ωB97M-V/SMD//B3LYP-D4 run on the second transition state in the aqueous cleavage of the Si-F bond of Si(SiH3)3-F (a cluster model of silicon after a halogen's etch) by H3PO4, 3 further explicit waters, etchant at 1 mol/L, associative path; at this point: Si-F breaks and H transfer finished: Si–F(leaving group) Wiberg bond index = 0.18, IAO atomic charge at the Si centre = 0.46 e, intrinsic atomic orbital (IAO) charge of the departing fluorine = -0.63 e
ωB97M-V/SMD//B3LYP-D4 run on second transition state in the aqueous cleavage of the Si-F bond of Si(OH)3-F by water (helped by H3PO4), 3 further explicit waters, etchant at 1 mol/L, associative path; at this point: H transfer finished: Si–F(leaving group) Wiberg bond index = 0.52, IAO atomic charge at the Si centre = 1.92 e, intrinsic atomic orbital (IAO) charge of the departing fluorine = -0.64 e
ωB97M-V/SMD//B3LYP-D4 run on third transition state in the aqueous cleavage of the Si-F bond of Si(OSiH3)3-F (a cluster model of fluorinated SiO2) by water, 3 further explicit waters, in pure water, associative path; at this point: H transfer finished: Si–F(leaving group) Wiberg bond index = 0.50, IAO atomic charge at the Si centre = 1.91 e, intrinsic atomic orbital (IAO) charge of the departing fluorine = -0.64 e
ωB97M-V/SMD//B3LYP-D4 run on first intermediate in the aqueous cleavage of the Si-F bond of Si(OSiH3)3-F (a cluster model of fluorinated SiO2) by water (helped by NH4⁺), 3 further explicit waters, etchant at 1 mol/L, associative path; at this point: adduct finished: Si–F(leaving group) Wiberg bond index = 0.48, IAO atomic charge at the Si centre = 1.91 e, intrinsic atomic orbital (IAO) charge of the departing fluorine = -0.61 e
ωB97M-V/SMD//B3LYP-D4 run on intermediate in the aqueous cleavage of the Si-F bond of Si(SiH3)3-F (a cluster model of silicon after a halogen's etch) by H3PO4, 3 further explicit waters, etchant at 1 mol/L, associative path; at this point: adduct finished: Si–F(leaving group) Wiberg bond index = 0.49, IAO atomic charge at the Si centre = 0.51 e, intrinsic atomic orbital (IAO) charge of the departing fluorine = -0.61 e, bond order (Wiberg) of the new Si–O linkage = 0.15
ωB97M-V/SMD//B3LYP-D4 run on intermediate in the aqueous cleavage of the Si-F bond of Si(OH)2F-F by OH⁻, 3 further explicit waters, etchant at 1 mol/L, associative path; at this point: adduct finished: Si–F(leaving group) Wiberg bond index = 0.48, IAO atomic charge at the Si centre = 1.95 e, intrinsic atomic orbital (IAO) charge of the departing fluorine = -0.67 e
ωB97M-V/SMD//B3LYP-D4 run on first transition state in the aqueous cleavage of the Si-F bond of Si(OSiH3)(OH)2-F (a cluster model of fluorinated SiO2) by water (helped by HF), 3 further explicit waters, etchant at 1 mol/L, associative path; at this point: Si-O forms and H transfer finished: Si–F(leaving group) Wiberg bond index = 0.51, IAO atomic charge at the Si centre = 1.92 e, intrinsic atomic orbital (IAO) charge of the departing fluorine = -0.63 e, Si-O Wiberg bond order (forming bond) = 0.38
ωB97M-V/SMD//B3LYP-D4 run on the first intermediate in the aqueous cleavage of the Si-F bond of Si(OSiH3)2(OH)-F (a cluster model of fluorinated SiO2) by water (helped by HF), 3 further explicit waters, etchant at 1 mol/L, associative path; at this point: adduct finished: Si–F(leaving group) Wiberg bond index = 0.50, IAO atomic charge at the Si centre = 1.92 e, intrinsic atomic orbital (IAO) charge of the departing fluorine = -0.63 e
ωB97M-V/SMD//B3LYP-D4 run on the second intermediate in the aqueous cleavage of the Si-F bond of Si(OH)3-F by water (helped by F⁻), 3 further explicit waters, etchant at 1 mol/L, associative path; at this point: adduct finished: Si–F(leaving group) Wiberg bond index = 0.47, IAO atomic charge at the Si centre = 1.91 e, intrinsic atomic orbital (IAO) charge of the departing fluorine = -0.67 e
ωB97M-V/SMD//B3LYP-D4 run on intermediate in the aqueous cleavage of the Si-F bond of Si(OSiH3)3-F (a cluster model of fluorinated SiO2) by OH⁻, 3 further explicit waters, etchant at 1 mol/L, associative path; at this point: adduct finished: Si–F(leaving group) Wiberg bond index = 0.47, IAO atomic charge at the Si centre = 1.90 e, intrinsic atomic orbital (IAO) charge of the departing fluorine = -0.65 e
ωB97M-V/SMD//B3LYP-D4 run on intermediate in the aqueous cleavage of the Si-F bond of Si(SiH3)3-F (a cluster model of silicon after a halogen's etch) by OH⁻, 1 further explicit water, etchant at 1 mol/L, associative path; at this point: adduct finished: Si–F(leaving group) Wiberg bond index = 0.14, IAO atomic charge at the Si centre = 0.55 e, intrinsic atomic orbital (IAO) charge of the departing fluorine = -0.71 e, bond order (Wiberg) of the new Si–O linkage = 0.64
ωB97M-V/SMD//B3LYP-D4 run on the first transition state in the aqueous cleavage of the Si-F bond of Si(OSiH3)2(OH)-F (a cluster model of fluorinated SiO2) by acid hydrolysis with H3O⁺, 3 further explicit waters, etchant at 1 mol/L, associative path; at this point: Si-O forms finished: Si–F(leaving group) Wiberg bond index = 0.57, IAO atomic charge at the Si centre = 1.97 e, intrinsic atomic orbital (IAO) charge of the departing fluorine = -0.60 e, Si-O Wiberg bond order (forming bond) = 0.19